According to r2SCAN, the (110) surface of Ta2MnFe (P4/mmm) (8.6 Å film) has a surface energy of 2.79 J m⁻².

According to r2SCAN+rVV10, nitrogen replacing oxygen (site 4 of 8) in HfTiGe2O8 (Cm) (sublattice concentration 1/24) has a substitution energy E_sub of 4.65 eV.

At the HISS level, the (100) facet of PtNi2Ga (I-4m2) (7.5 Å slab) (remark: doubtful: it includes the strain energy of another functional's geometry) shows a surface energy of 2.01 J m⁻².

At the mBEEF level, the (100) facet of TiRh2Al (I4/mmm) (6.2 Å slab) (remark: doubtful: it includes the strain energy of another functional's geometry) shows a surface energy of 2.37 J m⁻².

At the HISS level, the (110) facet of Ti4NO (I4_1md) (12.3 Å slab) shows a computed band-gap energy of 0.00 eV.

According to BLYP, a neutral missing hafnium atom in Hf2RuSi2 (P4/mbm) (30-atom supercell, elemental reference states) (remark: doubtful: it includes the strain energy of another functional's geometry) has an energy of formation of 2.42 eV.

At the LDA level, TiCu6GeSe8 (I-4m2) shows a density of electronic states g(E) within roughly 0.4 eV on either side of the Fermi level of 0.525 states/eV per atom.

At the r2SCAN level, CsKNaUCl6 (F-43m) shows an effective mass of electrons of 0.49 mₑ.

At the HSE06 level, the (110) facet of ZrSnTe4 (Imma) (8.4 Å slab) (remark: doubtful: this k-mesh is coarse for a metal) shows an electron affinity χ of 5.44 eV.

According to r2SCAN, a neutral missing calcium atom (14-fold site) in Ca2PdAu3In2 (P3m1) (32-atom simulation cell) has a density of electronic states g(E) within roughly 0.4 eV on either side of the Fermi level of 0.419 states/eV per atom.

According to r2SCAN+SOC, Ti4Nb3VN8 (Cm) has a density of electronic states g(E) within roughly 0.4 eV on either side of the Fermi level of 0.432 states/eV per atom.

At the PBEsol level, the (110) facet of Mn3Co5Ni2 (P4/mmm) (6.9 Å slab) (remark: not the ground state) shows a WF of 4.56 eV.

At the rVV10 level, Ag2MoBr6 (R-3) shows a total magnetic moment per atom of 0.22 μB/atom.

At the PBEsol level, a film, in (001) orientation, of Hf2Pd2Au (~10 Å thick, indexed on the ordered crystal's axes) shows a WF of 4.29 eV.

At the HISS level, the (100) facet of V4NiGa (Cmmm) (3.9 Å slab) shows a WF of 4.16 eV.

According to r2SCAN+SOC, a neutral silicon antisite on the tungsten site in TiWSi (Pnma) (24-atom simulation cell) has a density of electronic states g(E) within roughly 0.4 eV on either side of the Fermi level of 0.438 states/eV per atom.

At the MACE-MPA-0+D3(BJ) (machine-learned potential) level, a neutral missing cadmium atom (next to 1 S and 3 Se) in Cd3Zn3TeS3Se2 (Cm) (36-atom supercell, elemental reference states) shows an energy of formation of 2.01 eV.

At the HSE06 level, the (100) surface of In4GaP4As (I-4m2) (6.2 Å film) shows a computed smallest valence-to-conduction band gap at the same k-point of 1.502 eV.

At the PBEsol level, CsHfTe2 (R3m) shows a density of electronic states g(E) within roughly 0.4 eV on either side of the Fermi level of 0.454 states/eV per atom.

At the r2SCAN level, the (11-20) surface of NaHgF3 (R3c) (5.9 Å film) shows an electron affinity χ of 4.60 eV.

According to vdW-DF-cx, mercury replacing indium in Pt7In (Fm-3m) (sublattice concentration 1/4) (remark: doubtful: it includes the strain energy of another functional's geometry) has a substitution energy E_sub of 1.39 eV.

At the LDA level, lithium fluoride (LiF) (I4/mmm) (-1.6% biaxial strain in the (001) plane) shows a computed largest spacing between adjacent energy levels near the Fermi level of 9.121 eV and a computed occupied-unoccupied gap of 9.121 eV. In experiments on unstrained LiF (Fm-3m), the band gap is 14.0 eV (approximate value).

According to HSE06, the (001) facet of FeAl5 (Pmma) (6.9 Å slab) has a density of electronic states g(E) within roughly 0.2 eV on either side of the Fermi level of 0.343 states/eV per atom.

At the r2SCAN level, arsenic replacing germanium (5-fold site) in CaPdPtGe2 (Cmme) (sublattice concentration 1/12) shows a density of electronic states g(E) within roughly 0.4 eV on either side of the Fermi level of 0.440 states/eV per atom.